Computed values

amorphous In-Ga-Zn oxide (In:Ga:Zn = 3:2:1), O atom (bonded to 1 In and 2 Ga; 2.62 Å from the defect) at an O vacancy holding one H (charge +1; as H on metal; the missing O was bonded to 3 In and 1 Ga; nearest metals In at 2.1 Å, In at 2.3 Å, In at 2.3 Å, Ga at 2.4 Å and Ga at 3.7 Å)
functional: DFT (r2SCAN)
remark: not checked against measurements; a learned potential made the glass; without the cell's charged background, about 0.2 eV higher per unit of positive charge; with the core hole its sign may differ
O 1s binding energy shift in the initial-state approximation, relative to the O mean in the pristine film: -0.37 eV
initial-state ΔBE(O 1s) vs. the same atom without the defect: -0.32 eV